Calculated properties

Task: estimate the HSE06 ΔSCF on r²SCAN geometries result for an In atom (neighbours O at 2.17, 2.17, 2.17, 2.26, 2.28 and 2.32 Å; nearest metal Zn at 3.19 Å) in amorphous InGaZnO4 (cooled at 270 K/ps) (defect-free, quenched sample 8) (remark: not checked against measurements; a learned potential made the glass).
Answer: indium 3d core-level binding energy minus its mean value in the film without defects -0.05 eV

Q: What does r²SCAN+rVV10 give for HCOOH on a Si(100)-(2×1) slab whose dimers each hold one NH2 and one H, with all NH2 on the same side of the row (coverage 0.85 per nm², reacted: 1 of its O on 1 Si, its C on 1 Si, inserted into a surface bond, and in the surface 1 Si-Si bond opened) (remark: not checked against measurements; other products may be lower)?
A: The reactive adsorption energy E_ads vs. gas-phase adsorbate (more negative = stronger binding) is -1.02 eV.

Task: estimate the LAK on r²SCAN geometries result for an O atom (bonded to 2 In and 1 Ga; 2.26 Å from the defect) at an O vacancy holding two H (charge +2; as one H on metal and a hydroxyl; the missing O was bonded to 4 In; nearest metals In at 2.0 Å, In at 2.3 Å, In at 2.4 Å, In at 2.7 Å and In at 3.6 Å) in amorphous In-Ga-Zn oxide (In:Ga:Zn = 2:1:1) (remark: such values missed their lab check; a learned potential made the glass).
Answer: NQCC C_Q for ¹⁷O 4.54 MHz

Q: What does optB88-vdW//rev-vdW-DF2 give for the C–C scission C2(a) → 2 C(a) on the Co(0001) slab (remark: not checked against measurements)?
A: The energy of reaction with all species adsorbed separately is 0.31 eV.

Q: What does rev-vdW-DF2 give for an interstitial atom of H sitting inside the free-standing InSe monolayer (remark: such values missed their lab check)?
A: The transition level ε(+/-) measured from the VBM is 1.16 eV, the transition level ε(+/-) measured down from the CBM is 0.30 eV and the charge-state transition energy E(+1/-1) on the absolute vacuum scale is -5.00 eV.

Task: estimate the LC-ωPBE-D3(BJ)/SMD//B3LYP-D4 result for the aqueous cleavage of the Si-N bond of Si(NH2)-NH at a corner of the cage Si4(NH)6, whose other corners bear H (a cluster model of silicon nitride) by water (3 further explicit waters, in pure water, associative path) (remark: this method missed its lab check; the change with temperature is unreliable; ωB97M-V's Si-N barriers are far below those from measured etch rates).
Answer: log10 of the Eyring rate constant per bond (s⁻¹) in pure water at 80 °C 0.7 and log10 of the Eyring rate constant per bond (s⁻¹) in pure water at 160 °C 1.4

Q: What does r²SCAN+rVV10 give for the reaction aniline → NHPh* + H* (by N-H scission) on hydroxylated monoclinic ZrO2(-111), with 4.5 bridging OH per nm² (1.33 nm² cell)?
A: The length of the new H-O bond in the product is 1.01 Å and the length of the new N-Zr bond in the product is 2.25 Å.

Task: estimate the ωB97X-D3(BJ) result for gaseous BiF3⁺ (doublet, cation of: bismuth trifluoride).
Answer: zero-point vibrational energy 0.135 eV

Task: estimate the HSEsol result for the Mg_Al–H_i complex in theta-Al2O3 (in its lowest form at each charge) (remark: the supercell may bias an open shell's anisotropy; not checked against measurements).
Answer: change in formation energy per unit tensile biaxial strain in the (001) plane for charge state +1 with the Fermi level at the valence band maximum -180 meV/% and first derivative of the defect formation energy with respect to tensile strain, [100] uniaxial stress, q = +1, Fermi level pinned at the top of the valence band -67 meV/%

Q: What does non-spin-polarized r²SCAN+rVV10//rev-vdW-DF2 give for the reaction dmap* → CH3N(CH2)CH2CH(CH3)O* + H* on δ-Ni2Si(100) (dmap: 1-dimethylamino-2-propoxide) (remark: the same calculation in rev-vdW-DF2 missed its lab check; these minima needn't be the lowest)?
A: The forward E_b with the local minimum just ahead of the TS on the path as initial state is 1.085 eV and the reverse E_a from the product-side minimum next to the TS is 0.275 eV.

Q: What does PBEsol give for C_i diffusion in hexagonal La2O3 (space group P-3m1) (path: the lowest for long-range travel within one plane, charge -2) (remark: not checked against measurements)?
A: The migration energy ΔE_m is 2.03 eV.

Q: What does scalar-relativistic Hartree-Fock give for an isolated He⁰–Li⁰ atom pair (lowest electronic state found, head-on collision, by centre-of-mass energy) (remark: not checked against measurements)?
A: The classical turning point at 1 eV is 1.306 Å, the classical turning point at 3 eV is 1.033 Å, the classical turning point at 10 eV is 0.774 Å, the classical turning point at 30 eV is 0.545 Å, the classical turning point at 100 eV is 0.3053 Å and the classical turning point at 300 eV is 0.1513 Å.

Task: estimate the transition-state theory on rev-vdW-DF2//r²SCAN+rVV10 result for Mo(CO)6 adsorbed on a full inhibitor layer of butanoic acid (bound by nPrCOOH + OH* → C4H7O2* + H2O; 3.4 per nm²) on amorphous SiO2 with 4.1 OH per nm² (1.45 nm² cell, gas at 10 Pa) (remark: not checked against measurements; one patch of a glass that a learned potential made; the slab has a lower form; with estimated vibrations).
Answer: base-10 logarithm of the equilibrium fractional coverage of the intact adsorbate at 250 °C, without reactions -8.9

Task: estimate the r²SCAN-D4/SMD//B3LYP-D4 result for Si–O bond cleavage in Si(OSiH3)F2-OSiH3 (a cluster model of SiO2) by H2PO4⁻ in aqueous solution (3 further explicit waters, etchant at 1 mol/L, associative path) (remark: this method missed its lab check; in ωB97M-V/SMD it lies below a neighboring minimum, so is no barrier from that side).
Answer: ΔG of TS1 for Si-O bond formation at 25 °C with respect to the separate reactants 21.6 kJ/mol, free energy of the third activated complex (H transfer) relative to the sum of the individual reactant free energies at 25 °C 27.9 kJ/mol and Gibbs free energy of the fourth transition state (H transfer) relative to the separated reactants at 25 °C 22.0 kJ/mol

Task: estimate the HSE06 (partly with r²SCAN force constants) + T-matrix and Boltzmann transport result for Mo on Ge's site in diamond-cubic Ge (space group Fd-3m) (neutral, 2 unpaired electrons, 1e20 defects/cm³) (remark: the same calculation in r2SCAN missed its lab check; leaves out scattering by the defect's spin or reorientation; from a small supercell, whose images affect the defect strongly).
Answer: average phonon-defect relaxation rate 1/τ at 0.5 THz, force-constant change only 0.045 ns⁻¹, average phonon-defect relaxation rate 1/τ at 1 THz, force-constant change only 0.84 ns⁻¹, average phonon-defect relaxation rate 1/τ at 1.5 THz, force-constant change only 6.6 ns⁻¹, average phonon-defect relaxation rate 1/τ at 2 THz, force-constant change only 100 ns⁻¹, average phonon-defect relaxation rate 1/τ at 3 THz, force-constant change only 63 ns⁻¹ and average phonon-defect relaxation rate 1/τ at 4 THz, force-constant change only 13 ns⁻¹

Task: estimate the rev-vdW-DF2//r²SCAN+rVV10 result for the removal of one surface atom as H2O(g) on hydroxylated wurtzite ZnO(0001) with 5.6 bridging OH per nm², after adsorbing 3.7 HCl per nm² (1.08 nm² cell) (remark: not checked against measurements; a rebuilt layer, which a real surface needn't reach; an upper bound; the polar slab has an unscreened field).
Answer: E_removal (easiest site found, any ligands from the surface) 1.24 eV

Q: What does r2SCAN give for Al3Ru2 (space group I4/mmm) (Os2Al3-type structure, in tension along [100], other stresses relaxed)?
A: The transverse strain perpendicular to the loading direction and to [010] at 13.8% tensile strain is -3.4 % and the transverse strain perpendicular to the loading direction and to [010] at 15% tensile strain is -3.7 %.

Task: estimate the RPBE//rev-vdW-DF2 result for the reaction SiBrCl3* → SiCl3* + Br* on Si-terminated C54-TiSi2(111) (remark: not checked against measurements).
Answer: energy of reaction with all species adsorbed separately -0.43 eV

Task: estimate the one-shot HSE06 on r²SCAN+rVV10 orbitals and geometries result for a free-standing (010) film of 7 cation layers cut from monoclinic (P21/c) HfO2 (bare) (remark: not checked against measurements; the k-mesh can miss a band edge).
Answer: electron affinity (EA) based on the bulk conduction band edge, averaged over the top and bottom surfaces 3.25 eV

Q: What does rev-vdW-DF2 give for O incorporated interstitially just under the mixed Al–Sc termination of Al3Sc(111) (the most weakly bound atom of an adsorbed layer of 4.6 O atoms/nm² (4 per cell), with the others left on the surface, most stable site 2.15 to 4.3 Å deep)?
A: The frozen-host frequency of the lowest-lying of the three vibrational modes of the oxygen atom is 374 cm-1, the ν_mid(O) (middle of 3 modes, fixed host) is 463 cm-1 and the O vib. freq. (fixed host, max. of 3 modes) is 474 cm-1.

Task: estimate the HSE06 result for the C_Si–O_C complex in 3C-SiC (space group F-43m) (in its lowest form at each charge) (remark: not checked against measurements).
Answer: E_f(strained) − E_f(unstrained) for q = +2 at E_F = E_VBM, hydrostatic ΔV/V_0 = -1.5% -194 meV, E_f(strained) − E_f(unstrained) for q = +2 at E_F = E_VBM, hydrostatic ΔV/V_0 = +1.5% 185 meV, change in defect formation energy at -2% biaxial strain in the (001) plane, most favorable orientation, charge state +2, Fermi level at the VBM -200 meV, change in defect formation energy at +2% biaxial strain in the (001) plane, most favorable orientation, charge state +2, Fermi level at the VBM 601 meV, strain-induced shift in formation energy for the lowest-energy defect orientation, uniaxial stress along [110], -1% strain, q = +2, E_F = E_VBM -34 meV and strain-induced shift in formation energy for the lowest-energy defect orientation, uniaxial stress along [110], +1% strain, q = +2, E_F = E_VBM 82 meV

Q: What does r2SCAN give for the [001] symmetric tilt boundary Σ17(530) in Cu (fcc)?
A: The r_max of interstitial sites (site centre to nearest nucleus) is 1.96 Å.

Q: What does LAK on r²SCAN geometries give for an In atom (neighbours O at 2.09, 2.11, 2.13, 2.21 and 2.32 Å; nearest metal In at 2.99 Å; 1.93 Å from the defect) at an O vacancy holding one H (charge 0; as H on metal; the missing O was bonded to 2 In, 1 Ga and 1 Zn; nearest metals In at 1.9 Å, In at 2.0 Å, In at 2.6 Å, In at 2.8 Å and Ga at 3.4 Å) in amorphous In-Ga-Zn oxide (In:Ga:Zn = 2:3:1) (remark: not checked against measurements; a learned potential made the glass; the isotropic part lacks core polarization; this form is never the stable one in HSE06)?
A: The Fermi contact term for ¹¹⁵In is 768 MHz, the principal ¹¹⁵In hyperfine coupling constant of least magnitude is 718 MHz, the ¹¹⁵In hyperfine interaction along the principal axis of second-strongest coupling is 719 MHz and the largest-magnitude eigenvalue of the In-115 hyperfine matrix is 866 MHz.

Task: estimate the r²SCAN+rVV10 result for the reaction MoCp2H2 → MoH(C5H5)2* + H* (MoCp2H2 = bis(cyclopentadienyl)dihydridomolybdenum) on bare Pt(111) (1.07 nm² cell) (remark: its electronic state is in doubt).
Answer: Mo–H separation at the saddle point for the bond that breaks 2.69 Å and lower bound on ν_imag of the transition state 533 cm-1